reaction AlH3(N(CH3)3)* → AlH3* + N(CH3)3* on Al-terminated θ-CuAl2(001) precovered with 1.1 iPr-amd per nm², 1.83 nm² cell, iPr-amd: N,N'-diisopropylacetamidinate / r2SCAN+rVV10//rev-vdW-DF2 (remark: the same calculation in rev-vdW-DF2 missed its lab check on clean surfaces' barriers) / activation barrier from the adsorbed reactant: 0.79 eV / energy of the transition state relative to the gas-phase reactant: -0.85 eV
the gas-phase ligand exchange WO2Cl2 + SiH(CH3)3 → WH(O)2Cl + SiCl(CH3)3 / transition-state theory with Eckart tunneling on PW6B95-D3(BJ)//ωB97X-D3(BJ) (remark: not checked against measurements) / log10 of the rate constant in cm³ molecule⁻¹ s⁻¹ (100 °C, high-pressure limit): -25.0 / log10 of the rate constant in cm³ molecule⁻¹ s⁻¹ (200 °C, high-pressure limit): -22.9 / log10 of the rate constant in cm³ molecule⁻¹ s⁻¹ (300 °C, high-pressure limit): -21.5 / log10 of the rate constant in cm³ molecule⁻¹ s⁻¹ (400 °C, high-pressure limit): -20.5